Computed values

* CaSi2B2O8 (space group P-1, triclinic): r²SCAN, of the electrons alone, at long wavelengths birefringence 0.015, real part of the refractive index 1.787 [experimental value: CaSi2B2O8 (danburite): refractive index = 1.63 (at 589 nm, mean index); CaSi2B2O8 (danburite, Pnma): size of the birefringence = 0.006 (single crystal, at 589 nm)]
* V3Ga2C (space group P4_132, cubic), Mg interstitial defect (Mg(i)): r2SCAN meta-GGA (remark: with one V atom pushed out of its site) insertion voltage for a single Mg atom -3.37 V, relaxation volume of one Mg interstitial 24.0 Å³
* LuPt2Ge (space group Cmcm, orthorhombic): r2SCAN meta-GGA bulk elastic modulus 164 GPa
* Th3AsN3 (space group R3m, rhombohedral): r²SCAN+rVV10 magnetic moment per atom 0.00 Bohr magnetons per atom